First-principles data

1. amorphous In-Zn oxide (In:Zn = 1:5), O atom (bonded to 2 In and 1 Zn; 3.19 Å from the defect) at an O vacancy holding two H (charge 0; as two H on metals; the missing O was bonded to 2 In and 2 Zn; nearest metals Zn at 1.9 Å, In at 2.2 Å, In at 2.5 Å, Zn at 2.7 Å and Zn at 3.6 Å): LAK on r2SCAN geometries (remark: such values missed their lab check; a learned potential made the glass) ¹⁷O quadrupole coupling C_Q (eQV_zz/h) 4.66 MHz
2. amorphous 1:1:4 indium-gallium-zinc oxide, O atom (bonded to 4 Zn; 3.42 Å from the defect) at interstitial H (charge -1; as a hydroxyl; nearest metals Zn at 2.5 Å, Zn at 2.5 Å, Zn at 2.5 Å, Zn at 2.8 Å and Ga at 3.2 Å): LAK on r2SCAN geometries (remark: such values missed their lab check; a learned potential made the glass; it may ionize in a larger cell; metals trap two of the electrons, and in HSE06 such forms are almost never as stable as charge +1; the sign means little, as η is near 1) ¹⁷O quadrupole coupling C_Q (eQV_zz/h) 2.23 MHz
3. amorphous 1:3:6 indium-gallium-zinc oxide, O atom (bonded to 2 In and 1 Zn; 3.04 Å from the defect) at an O vacancy with one H 4.0 Å away (charge -1; as H on metal; the missing O was bonded to 2 Ga and 2 Zn; the metals nearest to the vacant site are Ga at 1.3 Å, Zn at 1.8 Å, Zn at 2.0 Å, Zn at 3.1 Å and Ga at 3.6 Å): LAK on r2SCAN geometries (remark: such values missed their lab check; a learned potential made the glass; metals trap two of the electrons, and in HSE06 such forms are almost never as stable as charge +1; includes a lasting rearrangement of the glass) ¹⁷O quadrupole coupling C_Q (eQV_zz/h) -3.80 MHz
4. amorphous ternary oxide containing gallium and zinc in a mole ratio of 2 to 1, O atom (bonded to 3 Ga and 1 Zn; to 2 Ga and 1 Zn without the defect; 3.94 Å from the defect) at an O vacancy (charge +2; the missing O was bonded to 2 Ga and 1 Zn; nearest metals Ga at 1.9 Å, Ga at 2.1 Å, Zn at 2.5 Å, Ga at 3.4 Å and Ga at 3.5 Å): r²SCAN (remark: such values missed their lab check; a learned potential made the glass) ¹⁷O quadrupole coupling C_Q (eQV_zz/h) 3.87 MHz, quadrupolar asymmetry parameter ηQ 0.19
5. amorphous ternary oxide containing indium and zinc in a mole ratio of 5 to 1, O atom (bonded to 5 In; to 4 In without the defect; 3.98 Å from the defect) at an O vacancy (charge 0; the missing O was bonded to 2 In and 1 Zn; nearest metals Zn at 1.7 Å, In at 2.1 Å, In at 2.5 Å, Zn at 2.7 Å and In at 3.0 Å): LAK on r2SCAN geometries (remark: such values missed their lab check; a learned potential made the glass; it may ionize in a larger cell) ¹⁷O quadrupole coupling C_Q (eQV_zz/h) -2.98 MHz
6. amorphous ternary oxide containing indium and zinc in a mole ratio of 1 to 2, O atom (neighbours Zn at 1.99 Å (which has 4 O), Zn at 2.01 Å (4 O), Zn at 2.05 Å (4 O), In at 2.17 Å (5 O); 2.59 Å from the defect) at an O vacancy (charge +2; the missing O was bonded to 1 In and 3 Zn; nearest metals Zn at 1.9 Å, Zn at 2.3 Å, In at 2.3 Å, Zn at 2.6 Å and Zn at 2.9 Å): r²SCAN (remark: such values missed their lab check; a learned potential made the glass) ¹⁷O quadrupole coupling C_Q (eQV_zz/h) -2.32 MHz, quadrupolar asymmetry parameter ηQ 0.83
7. amorphous In-Ga oxide (In:Ga = 1:2), O atom (bonded to 1 In and 2 Ga; 3.02 Å from the defect) at interstitial H (charge +1; as a hydroxyl; nearest metals Ga at 2.3 Å, Ga at 2.5 Å, Ga at 2.6 Å, In at 2.8 Å and In at 2.9 Å): LAK on r2SCAN geometries (remark: such values missed their lab check; a learned potential made the glass) ¹⁷O quadrupole coupling C_Q (eQV_zz/h) 3.60 MHz
8. non-crystalline Ga2O3, O atom (bonded to 3 Ga; 2.96 Å from the defect) at interstitial H (charge -1; as a hydroxyl; nearest metals Ga at 2.3 Å, Ga at 2.5 Å, Ga at 2.7 Å, Ga at 2.8 Å and Ga at 3.0 Å): LAK on r2SCAN geometries (remark: such values missed their lab check; a learned potential made the glass; metals trap two of the electrons; includes a lasting rearrangement of the glass) ¹⁷O quadrupole coupling C_Q (eQV_zz/h) 5.06 MHz
9. amorphous ternary oxide containing indium and zinc in a mole ratio of 2 to 1, O atom (bonded to 2 In and 2 Zn at 1.89 to 2.21 Å), pristine structure from quench run 6: LAK on r2SCAN geometries (remark: such values missed their lab check; a learned potential made the glass) ¹⁷O quadrupole coupling C_Q (eQV_zz/h) 2.35 MHz
10. amorphous In-Ga-Zn oxide (In:Ga:Zn = 1:4:1), O atom (neighbours Ga at 1.85 Å (which has 5 O), Ga at 2.00 Å (6 O), In at 2.13 Å (6 O); 2.84 Å from the defect) at interstitial H (charge -1; as H on metal; nearest metals Ga at 1.5 Å, Ga at 2.6 Å, Ga at 2.6 Å, In at 2.9 Å and Zn at 3.2 Å): HSE06 on r2SCAN geometries (remark: such values missed their lab check; a learned potential made the glass; usually not the lowest form at this charge; includes a lasting rearrangement of the glass) ¹⁷O quadrupole coupling C_Q (eQV_zz/h) 4.63 MHz, quadrupolar asymmetry parameter ηQ 0.89
11. amorphous 2:1:2 indium-gallium-zinc oxide, O atom (bonded to 3 In and 1 Zn; 3.26 Å from the defect) at an O vacancy holding one H (charge +1; as H on metal; the missing O was bonded to 1 Ga and 3 Zn; nearest metals Zn at 2.0 Å, Zn at 2.2 Å, Ga at 2.3 Å, Zn at 2.7 Å and Zn at 3.3 Å): LAK on r2SCAN geometries (remark: such values missed their lab check; a learned potential made the glass) ¹⁷O quadrupole coupling C_Q (eQV_zz/h) -1.85 MHz
12. amorphous 2:3:1 indium-gallium-zinc oxide, O atom (bonded to 4 Ga; 2.63 Å from the defect) at an O vacancy (charge 0; the missing O was bonded to 1 In, 2 Ga and 1 Zn; nearest metals In at 1.6 Å, Ga at 1.7 Å, Ga at 2.3 Å, Zn at 2.8 Å and Ga at 3.4 Å): r²SCAN (remark: such values missed their lab check; a learned potential made the glass; the sign means little, as η is near 1) ¹⁷O quadrupole coupling C_Q (eQV_zz/h) 3.44 MHz, quadrupolar asymmetry parameter ηQ 0.99